DFT results

Task: estimate the GGA-PBE result for monoclinic InGaAlP<sub>3</sub> (Cm) (under an applied pressure of 2 GPa).
Answer: d<sub>max</sub> from Ga to its first coordination shell 2.386 Å and volumetric strain -2.577 %

Task: estimate the GGA-PBEsol result for rhombohedral Li<sub>2</sub>SbNbO<sub>6</sub> (R-3) (+1% axial strain in the [11-20] direction).
Answer: a-axis length 5.158 Å, unit-cell edge length c 13.68 Å, mass per unit volume 5.102 g/cm³, ⟨d<sub>NN</sub>⟩ 1.976 Å, shortest bond length from Nb to its first coordination sphere 1.978 Å and d<sub>max</sub> from Nb to its first coordination shell 1.984 Å